Sr2CaAl (space group P4mm, No. 99) / MACE-MPA-0 (machine-learned potential) / mean atomic volume: 38.8 Å³/atom
Fr3OI (space group P63/mmc) / r²SCAN / electron effective mass m*: 0.27 m0